DFT results

According to r²SCAN, Y₃AlS₆ (space group No. 36) has a largest ω_LO among the polar modes of 484 cm^-1.
According to r²SCAN, orthorhombic lanthanum lutetium oxide has a largest ω_LO among the polar modes of 599 cm^-1.
According to r²SCAN+U and HSE06, Bi₂MnGaO₆ (space group No. 1) has a largest ω_LO among the polar modes of 682 cm^-1.
At the r²SCAN level, KGaCr₂O₈ (space group No. 12) shows a largest ω_LO among the polar modes of 1048 cm^-1.
At the r²SCAN and r²SCAN+rVV10 level, gallium(II) sulfide (GaS) (space group No. 160) shows a largest ω_LO among the polar modes of 366 cm^-1.
At the r²SCAN level, Bi₂TiO₅ (space group No. 15) shows a largest ω_LO among the polar modes of 818 cm^-1.
At the r²SCAN level, Ag₃Ge₅P₆ (space group No. 217) shows a largest ω_LO among the polar modes of 389 cm^-1.
According to r²SCAN and r²SCAN+rVV10, Pd₃As₂S₈ (space group No. 164) has a largest ω_LO among the polar modes of 536 cm^-1.
According to r²SCAN and r²SCAN+rVV10, In2GeTe4 (space group I-4) has a largest ω_LO among the polar modes of 177 cm^-1.
At the r²SCAN level, NdMoBO6 (space group P21/c) shows a largest ω_LO among the polar modes of 1451 cm^-1.
At the r²SCAN level, CaAl₂SiO₆ (space group No. 9) shows a largest ω_LO among the polar modes of 1091 cm^-1.
At the r²SCAN level, Sm₂(CN₂)₃ (space group No. 12) shows a largest ω_LO among the polar modes of 2249 cm^-1.
At the r²SCAN level, tellurium trioxide (TeO₃) (space group No. 182) shows a largest ω_LO among the polar modes of 832 cm^-1.
According to r²SCAN, Ca₃GeS₄ (space group No. 25) has a largest ω_LO among the polar modes of 332 cm^-1.
At the r²SCAN and r²SCAN+rVV10 level, SrCaP₂ (space group No. 189) shows a largest ω_LO among the polar modes of 307 cm^-1.
At the r²SCAN and HSE06 level, perovskite CaTcO₃ shows a largest ω_LO among the polar modes of 771 cm^-1.
At the r²SCAN and HSE06 level, SrCaCuF₆ (space group No. 163) shows a largest ω_LO among the polar modes of 483 cm^-1.
At the r²SCAN+U and HSE06 level, Ca₂YMoO₆ (space group No. 14) shows a largest ω_LO among the polar modes of 753 cm^-1.
At the r²SCAN level, CsKNi(CN)4 (space group C2/c) shows a largest ω_LO among the polar modes of 2168 cm^-1.
According to r²SCAN, Zn₂GaAsO₆ (space group No. 15) has a largest ω_LO among the polar modes of 781 cm^-1.
At the r²SCAN level, Ca₃NbN₃ (space group No. 63) shows a largest ω_LO among the polar modes of 767 cm^-1.
According to r²SCAN, Lu₃BiO₃ (space group No. 12) has a largest ω_LO among the polar modes of 583 cm^-1.
According to r²SCAN and r²SCAN+rVV10, C₈HCsN₄O₂ (space group No. 2) has a largest ω_LO among the polar modes of 3205 cm^-1.
At the r²SCAN+U and HSE06 level, Y3MoO6 (space group R-3) shows a largest ω_LO among the polar modes of 645 cm^-1.